With DD-PBE0 on HSE06 geometries, we obtain for Os on In's site in bixbyite In2O3 (Ia-3) (charge +3, spin 1, on the In site with 6 O at a mean 2.19 Å, about C2 symmetry, nucleus: In with 6 O at 2.08 to 2.43 Å, 3.43 Å from the atom with the most spin, mean of 2 alike) (remark: the sign means little, as η is near 1) a quadrupole coupling eQVzz/h of ¹¹⁵In of -64.3 MHz. Calculations on Tc on Ga's site in InGaZnO4 (P2/m) (Ga and Zn ordered in rows, charge 0, spin 2, about Cs symmetry, nucleus: In with 6 O at 2.14 to 2.22 Å, 3.64 Å from the atom with the most spin, mean of 2 alike) with DFT-HSE06 yield a quadrupole coupling eQVzz/h of ¹¹⁵In of 157 MHz, a field-gradient asymmetry η of 0.89, a net spin on the atom (in its Voronoi cell) of 0.005 electrons, a net s spin on the atom (in its PAW sphere) of 0.003 electrons, a net p spin on the atom (in its PAW sphere) of 0.002 electrons and a net d spin on the atom (in its PAW sphere) of 0.001 electrons.